* interstitial H in amorphous In-Sn oxide (In:Sn = 5:1), mean over sites: HISS (remark: a learned potential made the glass; leaves out levels buried in the valence band, so may be too shallow) occupied Kohn–Sham level of H with respect to the conduction-band bottom at charge -1 -2.27 eV
* a-In-Mg-Zn-O (In:Mg:Zn = 3:1:2) containing an H_i defect, avg. over sites: r2SCAN (remark: a learned potential made the glass; probably too shallow; leaves out levels buried in the valence band, so may be too shallow) occupied Kohn–Sham level of H with respect to the conduction-band bottom at charge -1 -0.88 eV
* interstitial H in amorphous Sn-Zn oxide (Sn:Zn = 2:1), mean over sites: HISS (remark: a learned potential made the glass; leaves out levels buried in the valence band, so may be too shallow) occupied Kohn–Sham level of H with respect to the conduction-band bottom at charge -1 -2.61 eV